Computed values

- TiPd2 (I4/mmm), -3% uniaxial strain along [001], other dimensions held: MEAM (force field) (remark: without LO-TO splitting) highest-frequency Γ mode without LO–TO splitting 297 cm⁻¹